Ge2SiO6 [Pnma], (100) surface, against: GaAs | r²SCAN+rVV10 (remark: about 0.5 eV less on a face of like energy) | ionization potential (semilocal DFT): 8.92 eV | electron affinity χ from a semilocal functional: 4.72 eV
Zr4HfY3CsN9 [P3m1], (0001) surface | r²SCAN+rVV10 | specific surface energy: 0.32 J/m2
Co2ZrLuSi2 [P2_1/m] | r2SCAN | calculated density: 7.96 g/cc | E_hull (compound itself excluded from the hull): -5 meV atom⁻¹ | atomisation energy per atom: 5.57 eV atom⁻¹ | D(E_F): 0.23 per eV per atom
MnPt4 [P2/m] | r2SCAN | maximum magnetic moment on an individual atom: 4.10 Bohr magnetons | saturation magnetisation μ_0M_s: 0.00 T | abs(P(E_F)): 0.00 % | energy gain of the FM state over the most stable alternative spin configuration: -107 meV per magnetic atom
Li2Mg3Ni [P-3m1], (01-11) surface, no spin | r2SCAN | specific surface energy: 0.81 J/m2
Al2GeTe [I-42d] | HSE06+D3 | calculated bandgap energy: 1.56 eV
Hf7O11N2 [P1] | r²SCAN+rVV10 | net magnetization: 0.00 μB per atom
pyrochlore indium germanate | r2SCAN | incompressibility: 229 GPa